DFT results

Within PET-OMAD-S (machine-learned potential), monoclinic BaBiO3 [C2/m] (-1% uniaxial strain along [010]) is found to have an E_strain of 0.663 meV per atom and a uniaxial stress σ (positive in tension) of -1.296 GPa.